Relaxed structures from a DFT study of one Pb atom on free-standing monolayer 1H-WSe2 with two neighbouring Se vacancies in the upper face

They can include metastable forms and reference structures, such as a clean host or a free molecule. Learned potentials proposed many of the starting structures, and made any amorphous part.

A slab (PbSe52W27), relaxed in r2SCAN+rVV10:
80
Lattice="14.8463 8.5715 0 -14.8463 8.5715 0 0 0 17" pbc="T T F"
Se -0.858 1.482 6.361
Se -2.502 4.293 6.598
Se 0.838 4.272 6.603
Se -10.744 7.148 6.646
Se 12.396 7.165 6.612
Se -12.401 9.976 6.632
Se 10.72 10.025 6.605
Se 2.483 12.828 6.624
Se 0.745 15.72 6.552
Se -5.783 4.296 6.663
Se 4.127 4.255 6.698
Se 2.482 7.125 6.682
Se 5.779 7.121 6.702
Se 9.076 7.136 6.672
Se -7.434 7.158 6.695
Se -4.134 7.161 6.684
Se -0.829 7.161 6.656
Se -9.092 10.001 6.709
Se -5.777 10.014 6.717
Se -2.472 10.02 6.695
Se 0.825 9.997 6.681
Se 4.134 9.977 6.685
Se 7.429 9.989 6.675
Se -7.419 12.847 6.716
Se 5.785 12.845 6.67
Se -4.099 12.873 6.703
Se -0.795 12.874 6.67
W -2.367 2.336 8.181
W 0.656 2.306 8.174
W -12.505 7.991 8.245
W 14.039 8.328 8.159
W -7.424 5.238 8.341
W -4.121 5.228 8.319
W -0.83 5.207 8.267
W 2.457 5.201 8.333
W -2.47 8.099 8.345
W 0.826 8.081 8.338
W 10.767 8.124 8.28
W 5.784 10.942 8.343
W -0.807 10.97 8.344
W 2.483 10.956 8.335
W 9.095 10.961 8.318
W 4.104 13.799 8.311
W -2.424 13.868 8.329
W 0.93 13.867 8.271
W 4.072 2.35 8.353
W 5.767 5.219 8.372
W 9.093 5.249 8.362
W -9.112 8.086 8.352
W -5.778 8.097 8.366
W 4.123 8.077 8.357
W 7.441 8.092 8.351
W -7.437 10.946 8.384
W -4.111 10.971 8.372
Se 2.232 1.345 9.905
Se -2.421 4.186 9.918
Se 0.747 4.159 9.919
Se 12.499 7.292 9.928
Se 10.853 10.02 9.92
Se -5.758 4.281 9.996
Se 4.084 4.252 10.02
Se 7.435 4.291 10.036
Se -10.831 7.122 9.969
Se -7.448 7.137 10.016
Se -4.109 7.121 10.008
Se -0.824 7.091 9.978
Se 2.457 7.106 10.009
Se 5.784 7.138 10.023
Se 9.138 7.178 9.995
Se -9.127 9.981 10.028
Se -5.767 10.003 10.037
Se -2.45 10.012 10.02
Se 0.833 9.995 10.002
Se 4.127 9.997 10.009
Se 7.459 10.005 10.003
Se -4.07 12.905 10.015
Se -0.74 12.944 9.969
Se 2.483 12.887 9.999
Se 5.762 12.86 9.993
Pb 0.643 15.937 10.639

A slab (PbSe52W27), relaxed in r2SCAN+rVV10:
80
Lattice="14.8463 8.5715 0 -14.8463 8.5715 0 0 0 17" pbc="T T F"
Pb -11.575 8.677 5.605
Se -0.908 1.43 7.682
Se 0.777 15.653 7.695
Se -2.519 4.301 7.936
Se 0.812 4.274 7.934
Se 12.394 7.159 7.896
Se 2.455 12.806 7.937
Se 2.431 1.411 7.963
Se -5.791 4.286 8.013
Se 2.474 7.115 8.036
Se 9.089 7.141 8.039
Se -10.726 7.154 7.959
Se -7.434 7.158 8.035
Se -4.146 7.163 8.033
Se -0.842 7.166 7.998
Se -2.489 10.014 8.038
Se 0.814 9.98 8.014
Se 4.126 9.963 8.03
Se 7.427 9.973 8.033
Se 10.71 10.018 7.956
Se -0.815 12.841 7.96
Se 5.788 12.822 7.995
Se -4.114 12.872 8.042
Se 4.119 4.25 8.055
Se 7.423 4.285 8.082
Se 5.778 7.114 8.069
Se -9.09 10.017 8.055
Se -5.786 10.02 8.072
W 14.16 8.187 9.37
W 0.569 2.306 9.496
W -2.367 2.358 9.515
W -12.566 7.919 9.512
W 0.858 13.918 9.523
W -0.844 5.213 9.605
W 10.809 8.134 9.626
W 4.092 13.79 9.603
W -2.395 13.87 9.629
W -7.444 5.235 9.679
W -4.132 5.229 9.665
W 2.434 5.181 9.676
W 5.753 5.212 9.737
W 9.101 5.254 9.721
W -9.113 8.105 9.684
W -5.789 8.097 9.715
W -2.481 8.099 9.692
W 0.813 8.078 9.682
W 4.115 8.073 9.713
W 7.445 8.086 9.715
W -10.787 10.901 9.695
W -7.446 10.948 9.741
W 2.462 10.947 9.664
W 5.773 10.938 9.687
W -4.113 10.977 9.719
W -0.811 10.968 9.675
W 9.09 10.953 9.671
Se 2.123 1.228 11.189
Se 12.674 7.323 11.194
Se 0.717 4.129 11.259
Se -2.428 4.193 11.266
Se -5.775 4.28 11.339
Se -10.892 7.126 11.251
Se -0.834 7.09 11.324
Se 9.174 7.186 11.346
Se 0.823 10 11.342
Se 10.874 10.024 11.268
Se -4.034 12.926 11.348
Se 2.423 12.939 11.267
Se 5.724 12.868 11.319
Se -0.727 12.98 11.274
Se 4.05 4.221 11.37
Se 7.433 4.293 11.395
Se -7.471 7.134 11.356
Se -4.12 7.121 11.356
Se 2.441 7.091 11.352
Se 5.776 7.134 11.384
Se -9.154 9.972 11.381
Se -5.771 10.006 11.388
Se -2.451 10.019 11.362
Se 4.107 10.007 11.353
Se 7.449 10.006 11.358

A slab (PbSe52W27), relaxed in r2SCAN+rVV10:
80
Lattice="14.8463 8.5715 0 -14.8463 8.5715 0 0 0 17" pbc="T T F"
Pb -12.938 8.645 5.575
Se -0.917 1.475 7.713
Se 0.757 15.683 7.738
Se 12.39 7.185 7.936
Se 2.41 1.415 8.012
Se -2.527 4.324 7.976
Se 0.812 4.285 7.975
Se -10.73 7.149 7.988
Se -0.845 7.176 8.038
Se 10.698 10.035 7.992
Se -0.812 12.847 7.995
Se 2.482 12.813 7.968
Se 5.786 12.842 8.045
Se -5.797 4.302 8.058
Se 4.118 4.269 8.087
Se 7.42 4.294 8.114
Se 2.473 7.129 8.073
Se 5.777 7.129 8.105
Se -7.443 7.167 8.082
Se -4.153 7.175 8.074
Se 9.083 7.156 8.073
Se -9.096 10.015 8.091
Se -5.791 10.028 8.108
Se -2.493 10.022 8.071
Se 0.816 9.991 8.05
Se 4.13 9.975 8.07
Se 7.422 9.992 8.076
Se -4.113 12.886 8.073
W 14.149 8.248 9.409
W 0.571 2.312 9.537
W 0.889 13.913 9.547
W -2.383 2.377 9.551
W -0.846 5.223 9.646
W -12.541 7.922 9.553
W 4.056 2.347 9.723
W -7.443 5.247 9.729
W -4.136 5.244 9.71
W 2.437 5.195 9.712
W -9.136 8.098 9.725
W -2.485 8.112 9.73
W 0.812 8.09 9.719
W 10.803 8.15 9.661
W -0.814 10.977 9.706
W 2.465 10.958 9.701
W 5.771 10.951 9.733
W 9.086 10.969 9.715
W 4.094 13.815 9.655
W -2.392 13.885 9.659
W 5.752 5.226 9.769
W 9.1 5.266 9.752
W -5.794 8.111 9.757
W 4.114 8.085 9.751
W 7.443 8.1 9.753
W -7.452 10.957 9.772
W -4.116 10.989 9.751
Se 2.133 1.241 11.227
Se 12.673 7.339 11.224
Se 0.721 4.142 11.296
Se -2.431 4.206 11.308
Se -10.903 7.136 11.317
Se 10.869 10.035 11.308
Se 2.42 12.948 11.31
Se -0.717 12.994 11.294
Se 4.053 4.233 11.404
Se -5.774 4.293 11.388
Se 7.432 4.303 11.425
Se -4.124 7.137 11.399
Se -0.836 7.103 11.362
Se 2.439 7.104 11.39
Se 5.775 7.145 11.421
Se -7.478 7.152 11.4
Se 9.172 7.196 11.381
Se -9.162 9.984 11.41
Se -5.775 10.023 11.423
Se -2.453 10.034 11.397
Se 0.82 10.013 11.377
Se 4.103 10.017 11.395
Se 7.447 10.016 11.401
Se -4.031 12.941 11.377
Se 5.725 12.879 11.369

A slab (PbSe52W27), relaxed in r2SCAN+rVV10:
80
Lattice="14.8463 8.5715 0 -14.8463 8.5715 0 0 0 17" pbc="T T F"
Pb 1.017 1.629 5.575
Se -0.887 1.389 7.738
Se 0.818 15.616 7.714
Se -2.431 15.714 7.936
Se -5.788 4.288 8.05
Se -2.51 4.319 7.968
Se 0.825 4.281 7.988
Se -10.731 7.137 7.976
Se -0.833 7.167 8.045
Se -12.418 9.956 8.012
Se 10.718 10.021 7.995
Se -0.808 12.823 7.992
Se 2.48 12.798 7.976
Se 5.79 12.828 8.038
Se 4.124 4.262 8.091
Se 2.483 7.118 8.082
Se 5.787 7.119 8.107
Se 9.101 7.143 8.073
Se -7.438 7.154 8.073
Se -4.144 7.165 8.07
Se -9.092 10.008 8.087
Se -5.785 10.015 8.105
Se -2.484 10.008 8.075
Se 0.826 9.977 8.058
Se 4.136 9.963 8.074
Se 7.431 9.978 8.071
Se -7.419 12.855 8.114
Se -4.11 12.864 8.073
W -0.63 16.705 9.409
W -2.354 2.39 9.547
W -12.561 7.914 9.538
W 0.588 2.327 9.553
W 4.098 13.803 9.647
W 0.865 13.895 9.551
W 4.059 2.343 9.723
W -7.436 5.234 9.72
W -4.125 5.232 9.701
W -0.838 5.214 9.655
W 2.444 5.186 9.725
W -9.131 8.089 9.713
W -2.479 8.098 9.732
W 0.821 8.079 9.729
W 10.828 8.133 9.658
W 2.471 10.944 9.71
W 5.781 10.94 9.73
W -0.806 10.96 9.714
W 9.097 10.954 9.706
W -2.389 13.857 9.661
W 5.761 5.216 9.772
W -5.789 8.096 9.751
W 4.126 8.074 9.757
W 7.457 8.089 9.751
W -7.447 10.945 9.77
W -4.112 10.972 9.753
W -5.737 13.823 9.752
Se -12.707 9.803 11.227
Se -2.156 15.881 11.224
Se 0.726 4.138 11.317
Se -2.425 4.198 11.309
Se -10.9 7.13 11.297
Se 10.893 10.03 11.294
Se 2.425 12.939 11.308
Se -0.723 12.971 11.309
Se 4.064 4.221 11.41
Se -5.766 4.279 11.377
Se -7.476 7.137 11.39
Se -4.122 7.121 11.394
Se -0.831 7.095 11.369
Se 2.453 7.096 11.4
Se 5.791 7.135 11.423
Se 9.19 7.186 11.376
Se -9.156 9.97 11.404
Se -5.773 10.005 11.421
Se -2.451 10.017 11.401
Se 0.829 10 11.388
Se 4.118 10.008 11.399
Se 7.461 10.006 11.397
Se -7.405 12.861 11.425
Se -4.03 12.922 11.381
Se 5.732 12.872 11.362

A slab (PbSe52W27), relaxed in r2SCAN+rVV10:
80
Lattice="14.8463 8.5715 0 -14.8463 8.5715 0 0 0 17" pbc="T T F"
Pb 14.768 8.537 5.508
Se -0.863 1.461 7.813
Se 0.83 15.673 7.815
Se 2.466 1.423 8.023
Se -2.506 4.331 8.013
Se 0.848 4.281 8.039
Se -10.714 7.167 8.037
Se 12.424 7.177 8.013
Se 10.703 10.021 8.038
Se -0.814 12.837 8.043
Se 2.494 12.812 8.017
Se -5.782 4.301 8.101
Se 2.495 7.13 8.127
Se -7.425 7.171 8.126
Se -4.136 7.179 8.122
Se -0.822 7.17 8.091
Se 9.106 7.153 8.137
Se -2.479 10.019 8.126
Se 0.832 9.989 8.103
Se 4.145 9.975 8.123
Se 7.433 9.989 8.124
Se 5.797 12.848 8.09
Se -4.098 12.885 8.137
Se 4.137 4.264 8.154
Se 7.438 4.296 8.176
Se 5.795 7.126 8.165
Se -9.086 10.025 8.154
Se -5.778 10.032 8.165
W 14.202 8.206 9.492
W 0.676 2.279 9.595
W -2.395 2.387 9.591
W -12.53 8.011 9.597
W 0.873 13.887 9.596
W -0.828 5.213 9.695
W 10.827 8.149 9.726
W 4.1 13.822 9.696
W -2.377 13.879 9.727
W 4.05 2.34 9.79
W -4.115 5.242 9.75
W 2.46 5.205 9.774
W 5.773 5.226 9.834
W -7.427 5.251 9.772
W 9.116 5.265 9.817
W -9.109 8.102 9.774
W -5.778 8.109 9.807
W -2.467 8.107 9.78
W 0.833 8.089 9.773
W 4.131 8.087 9.808
W 7.46 8.103 9.809
W -7.435 10.962 9.834
W -4.1 10.984 9.81
W -0.801 10.972 9.761
W 2.48 10.961 9.752
W 5.785 10.956 9.78
W 9.099 10.967 9.758
Se 0.747 4.137 11.341
Se -10.887 7.15 11.344
Se 12.695 7.334 11.303
Se -12.681 9.819 11.335
Se -2.419 4.202 11.352
Se -5.758 4.294 11.428
Se -4.107 7.131 11.445
Se -0.817 7.095 11.41
Se 9.189 7.2 11.441
Se 0.838 10.013 11.43
Se 4.12 10.024 11.446
Se 7.461 10.024 11.45
Se 10.881 10.043 11.358
Se -4.018 12.933 11.442
Se 5.736 12.89 11.41
Se -0.708 12.979 11.359
Se 2.431 12.952 11.355
Se 4.071 4.237 11.467
Se 7.45 4.303 11.492
Se -7.459 7.148 11.45
Se 2.458 7.111 11.451
Se 5.794 7.15 11.48
Se -9.143 9.981 11.466
Se -5.758 10.017 11.48
Se -2.436 10.024 11.451

A slab (PbSe52W27), relaxed in r2SCAN+rVV10:
80
Lattice="14.8463 8.5715 0 -14.8463 8.5715 0 0 0 17" pbc="T T F"
Pb -1.004 15.701 5.548
Se -0.871 1.46 7.778
Se 0.814 15.642 7.784
Se 2.446 1.45 7.979
Se -2.505 4.318 8.005
Se 0.832 4.297 8.009
Se -10.725 7.174 8.006
Se 10.716 10.047 8.019
Se -0.827 12.817 8.009
Se 2.485 12.814 7.984
Se -2.411 15.746 8.023
Se -5.786 4.307 8.079
Se 4.125 4.272 8.119
Se 7.426 4.299 8.14
Se 2.483 7.135 8.1
Se 5.782 7.133 8.13
Se -7.432 7.171 8.096
Se -4.142 7.171 8.1
Se -0.833 7.172 8.07
Se 9.087 7.16 8.095
Se -9.099 10.029 8.117
Se -5.789 10.027 8.133
Se -2.49 10.011 8.101
Se 0.824 9.987 8.077
Se 4.136 9.981 8.093
Se 7.428 10 8.095
Se -4.111 12.879 8.1
Se 5.786 12.856 8.063
W -12.553 8.055 9.545
W 14.241 8.237 9.471
W 0.649 2.315 9.571
W -2.363 2.379 9.587
W 0.843 13.865 9.564
W -4.123 5.239 9.734
W -0.833 5.222 9.681
W 2.451 5.21 9.746
W -7.436 5.255 9.745
W -9.117 8.107 9.738
W 0.823 8.092 9.749
W 10.794 8.165 9.689
W -0.81 10.968 9.736
W 2.47 10.965 9.724
W 9.095 10.974 9.734
W -2.385 13.845 9.699
W 4.085 13.829 9.665
W 4.036 2.348 9.751
W 5.763 5.232 9.797
W 9.108 5.272 9.777
W -5.788 8.108 9.78
W -2.477 8.105 9.76
W 4.122 8.093 9.777
W 7.45 8.106 9.773
W -7.446 10.964 9.797
W -4.114 10.985 9.778
W 5.775 10.963 9.75
Se 12.681 7.333 11.237
Se 2.151 1.268 11.3
Se -2.419 4.207 11.34
Se 0.742 4.153 11.328
Se -10.912 7.172 11.296
Se 10.872 10.042 11.335
Se -0.725 12.968 11.344
Se 2.42 12.954 11.324
Se 4.066 4.241 11.432
Se -5.771 4.296 11.407
Se -4.12 7.132 11.424
Se -0.826 7.104 11.393
Se 2.453 7.115 11.423
Se -7.474 7.152 11.422
Se 5.786 7.154 11.446
Se 9.176 7.204 11.407
Se -9.155 9.986 11.429
Se -5.773 10.019 11.448
Se -2.452 10.026 11.425
Se 0.831 10.015 11.405
Se 4.112 10.028 11.416
Se 7.452 10.027 11.418
Se -4.037 12.932 11.411
Se 5.721 12.898 11.38
Se 7.442 4.308 11.452

A slab (PbSe52W27), relaxed in r2SCAN+rVV10:
80
Lattice="14.8463 8.5715 0 -14.8463 8.5715 0 0 0 17" pbc="T T F"
Se 0.853 15.651 6.362
Se -0.859 1.348 6.551
Se 2.438 1.407 6.633
Se -2.496 4.299 6.623
Se 0.818 4.258 6.644
Se -10.73 7.153 6.604
Se -0.805 12.834 6.605
Se 2.466 12.822 6.598
Se -2.446 15.715 6.61
Se -5.777 4.279 6.682
Se 4.114 4.26 6.709
Se 7.415 4.285 6.716
Se -7.437 7.15 6.682
Se 2.482 7.119 6.694
Se 5.783 7.125 6.717
Se 9.097 7.148 6.703
Se -4.141 7.154 6.685
Se -0.83 7.151 6.669
Se -9.099 10.009 6.698
Se -5.792 10.006 6.703
Se -2.482 10.003 6.675
Se 0.829 9.979 6.663
Se 4.134 9.975 6.685
Se 7.441 9.984 6.696
Se 10.751 10.009 6.67
Se 5.786 12.837 6.657
Se -4.131 12.855 6.672
W 0.666 2.315 8.244
W -12.524 7.979 8.175
W 0.837 13.917 8.181
W -0.62 16.556 8.159
W -2.37 2.434 8.27
W -7.436 5.238 8.338
W -4.118 5.235 8.335
W -0.844 5.218 8.31
W -9.115 8.09 8.334
W -2.48 8.101 8.343
W 0.824 8.087 8.341
W 10.797 8.099 8.329
W 5.778 10.946 8.346
W -0.808 10.959 8.318
W 2.466 10.952 8.319
W 9.096 10.95 8.344
W -2.429 13.825 8.279
W 4.093 13.813 8.268
W 2.446 5.201 8.352
W 5.76 5.222 8.384
W -5.791 8.095 8.358
W 4.122 8.083 8.367
W 7.445 8.089 8.372
W -10.776 10.915 8.354
W -7.444 10.947 8.373
W -4.119 10.961 8.351
W -5.755 13.813 8.361
Se -10.874 7.131 9.92
Se -12.568 9.826 9.905
Se 2.413 12.945 9.919
Se -0.744 12.951 9.921
Se -2.286 15.739 9.928
Se 0.751 4.197 9.97
Se 4.079 4.241 10.028
Se -5.774 4.287 10.003
Se -2.444 4.269 9.998
Se -7.465 7.138 10.009
Se -4.126 7.138 10.009
Se -0.829 7.124 9.993
Se 2.456 7.117 10.016
Se 5.778 7.139 10.038
Se 9.14 7.157 10.015
Se -9.123 9.974 10.021
Se -5.774 10.003 10.023
Se -2.454 10.02 10.003
Se 0.827 10.008 9.997
Se 4.112 10.016 10.009
Se 7.445 10.007 10.02
Se 10.841 10.021 9.968
Se -7.414 12.856 10.036
Se -4.063 12.887 9.995
Se 5.728 12.876 9.979
Pb -0.72 1.148 10.638
